First-principles data

compound; space group; case; theory; mean radial shift ⟨Δr⟩ of the defect's first neighbours (negative if inward) [Å]; maximum displacement of a host atom from its unrelaxed position [Å]
NbYO₄; P2₁; neutral Nb vacancy defect, 24-atom supercell; DFT-r2SCAN; 0.466; 1.614
AuCu3-type Pd₃Lu; -; neutral Lu vacancy defect, 32-atom supercell; DFT-r2SCAN; -0.045; 0.045
Co2GeSi; P21; neutral Co-on-Si antisite (next to 7 Co, 3 Ge and 3 Si), 32-atom cell; DFT-PBEsol; 0.001; 0.158
Tl₃ClBr₂; P6̄m2; neutral Cl vacancy defect, biaxially strained by -2.4% in the (0001) plane (ordered-cell indices), supercell of 24 atoms; DFT-PBE; -0.079; 0.151
Fe3Al; Fm-3m; neutral Fe vacancy (next to 4 Al and 4 Fe), 32-atom cell; DFT-PBE; -0.093; 0.190
FeLaSi; P4/nmm; neutral Fe vacancy defect, 24-atom supercell; DFT-PBE; -0.100; 0.133
C15 BiAu₂; -; neutral Au vacancy defect, 24-atom supercell; DFT-r2SCAN; -0.081; 0.221
wurtzite AlAs; -; neutral As vacancy defect, 36-atom supercell; DFT-PBE; -0.248; 0.367